DFT results

Ga3Al2AsSb4 (space group Imm2), -0.75% uniaxial strain along [010]
functional: DFT-PBEsol
strain energy: 0.411 meV/atom
uniaxial normal stress (compression negative): -0.640 GPa

InTi₂Hf₃ (space group No. 65)
functional: AM05
formation energy: -0.08 eV per atom